DFT results

## wurtzite GaN (P63mc), Mo on Ga's site
DFT-r2SCAN results
remark: the spin is unsure
number of unpaired electrons (q = +3): 0.0
number of unpaired electrons (q = +2): 1
number of unpaired electrons (q = +1): 2
Mo local moment for q = +2 (PAW sphere): 0.80 Bohr magnetons
Mo local moment for q = +1 (PAW sphere): 1.61 Bohr magnetons

## α-quartz silicon dioxide (P3221), vanadium on the Si site, charge -1, spin 1, about C2 symmetry, nucleus: O with 2 Si at 1.60 to 1.63 Å, 4.1 Å from the atom with the most spin, mean of 2 alike
DD-PBE0 on HSE06 geometries results
isotropic hyperfine interaction with the oxygen-17 nucleus: -0.43 MHz
anisotropic part b of the ¹⁷O hyperfine interaction (A∥ = a_iso + 2b): -0.19 MHz
C_Q(¹⁷O): -5.22 MHz
Voronoi spin population of the atom: 0.001 electrons